Computed values

crystal & space group & case & method & remark & result & expt. \\
\hline
SnSi$_{2}$Ge$_{3}$ & #3 & bismuth substituting for silicon (site 1 of 3), on 1 of 8 sublattice sites & PET-OMat-S (machine-learned potential) & - & ΔE$_{sub}$ 0.81 eV & - \\
rutile SnO$_{2}$ & #136 & (100) surface, 4.8 Å slab & GGA-PBEsol & - & mean nearest-neighbour distance 2.010 angstrom; geometric slab thickness excluding atomic radii 4.444 angstrom; smallest interatomic separation 2.004 angstrom & - \\
trigonal Hf$_{2}$MoWFe$_{8}$ & P3m1, No. 156 & - & GGA-PBEsol & doubtful & average volume per atom 12.4 Å³/atom & - \\
La4Hf3O12 & R-3 & - & GGA-PBE & - & electron effective mass 1.47 m_e & - \\
Al$_{2}$GaInO$_{6}$ & #8 & neutral oxygen-site vacancy (next to 1 Al and 2 Ga), 30-atom host supercell, chemical potentials taken from the elemental phases & SevenNet-l3i5 (machine-learned potential) & - & formation enthalpy 4.49 eV & - \\
BiInAg$_{2}$Li$_{4}$ & #160 & (11-20) surface, 7.0 Å slab & RPBE & - & WF 3.37 eV & - \\
Ti2N2O & Cmc21 & - & GGA-PBE & doubtful & hole effective mass m$_{h}$* harmonically averaged over directions 1.834 m_e & - \\
rock-salt CdS & Fm-3m & (110) surface, 5.7 Å film & WC & doubtful: it includes the strain energy of another functional's geometry & surface energy per unit area 0.82 J/m^2 & - \\
ordered GaSe$_{0.5}$S$_{0.5}$ & #160 & 2D slab, 2-layer slab & PBE+D3(BJ) & - & cleaving energy 0.31 J/m^2 & - \\
SnHfGe$_{2}$O$_{8}$ & #2 & - & SevenNet-l3i5 (machine-learned potential) & - & enthalpy of formation -2.05 eV/atom & - \\
zinc-blende SiGe & F-43m & (110) surface, 6.0 Å film, hydrogen-capped & HSE06@PBE & - & CBM depth below vacuum 2.91 eV & - \\
W3Ge2Si4 & Fmm2 & (100) surface, 6.9 Å film & SevenNet-0 (machine-learned potential) & - & surface energy per unit area 1.12 J/m^2 & - \\
Rh$_{2}$CuSe$_{4}$ & #141 & arsenic substituting for selenium, on 1 of 16 sublattice sites & r2SCAN meta-GGA & - & lattice parameter a 7.275 angstrom; unit cell dimension c 10.27 angstrom; ⟨d⟩ from the doped site to its 4 NNs 2.406 angstrom; ΔV$_{atom}$/V$_{atom}$ -0.622 % & - \\
GaSb-I & - & - & GGA-PBE & - & B$_{0}$ 45 GPa & bulk modulus = 56 GPa (zincblende) \\
NbWSi$_{4}$ & - & (001)-oriented slab, ≈12-Å-thick layer & GGA-PBEsol & - & lattice parameter a 4.568 angstrom; mean nearest-neighbour distance 2.555 angstrom; separation of the outermost nuclei along the surface normal 10.34 angstrom & - \\
Ge$_{2}$N$_{2}$O & #36 & - & r2SCAN meta-GGA & - & B$_{0}$ 85 GPa & - \\
NbTaAl$_{2}$O$_{8}$ & #8 & - & WC & doubtful: it includes the strain energy of another functional's geometry & enthalpy of formation -2.71 eV/atom & - \\
CdMgICl$_{3}$ & - & 2D slab & PET-MAD-S 1.6 (machine-learned potential) & - & enthalpy of mixing from the two-dimensional end members MgCdCl$_{4}$ and MgCdI$_{4}$ of the same structure type 0.309 meV per atom & - \\
BaPtSb & P-6m2 & - & GGA-PBEsol & doubtful & N(E) within ~0.4 eV of E$_{F}$ 0.571 states/eV per atom & - \\
Si2N2O & Cmc21 & neutral Si vacancy, 30-atom cell, from the pure elements & WC & doubtful: it includes the strain energy of another functional's geometry & formation enthalpy 12.77 eV & - \\
ZnSr$_{2}$N$_{2}$ & #139 & aluminum substituting for zinc, on 1 of 5 sublattice sites & GGA-PBEsol & - & total magnetization of the cell 0.926 μB; largest atomic spin magnetic moment 0.059 μB & - \\
ZnGa2O4 & I41/amd & F substituting for O, 1 in 16 & DFT-LDA & - & computed widest gap in the density of states around E$_{F}$ 1.835 eV; computed HOMO-LUMO gap 0.000 eV & - \\
AlNb$_{2}$N$_{3}$ & #12 & - & r2SCAN meta-GGA & - & N(E) within ~0.4 eV of E$_{F}$ 0.311 states/eV per atom & - \\
MoO3 & P4/nmm & - & GGA-PBEsol & - & highest Γ-point phonon frequency of the simulation cell 986.7 cm^-1 & - \\